Simulation summary

α-PbO2-type TiO2 with 4 Zn and 8 Ta both substituting for Ti per 12 formula units, lowest arrangement found, stress-free by r²SCAN+rVV10 (remark: this method missed its lab check; these methods wrongly put other TiO2 phases below rutile; the α-PbO2-type cell's phonons weren't tested) -> energy relative to rutile 20.3 meV per formula unit
anatase TiO2 with 2 Sc for Ti and 1 Mo for Ti in 16 formula units, lowest arrangement found, stress-free by LDA (remark: the same calculation in r2SCAN+rVV10 missed its lab check; the rutile cell can't hold a distortion that may lower it; these methods wrongly put other TiO2 phases below rutile) -> energy relative to rutile -24.3 meV per formula unit
anatase TiO2 with 1 V for Ti and 1 N for O in 16 formula units, lowest arrangement found, stress-free by HSE06 on r²SCAN+rVV10 geometries (remark: the same calculation in r2SCAN+rVV10 missed its lab check; these methods wrongly put other TiO2 phases below rutile) -> energy relative to rutile -86.3 meV per formula unit
(Gd, F) co-doped anatase TiO2 (1 Gd_Ti + 1 F_O in 16 f.u.), lowest arrangement found, stress-free by LDA (remark: the same calculation in r2SCAN+rVV10 missed its lab check; the rutile cell can't hold a distortion that may lower it; these methods wrongly put other TiO2 phases below rutile) -> energy relative to rutile -37.3 meV per formula unit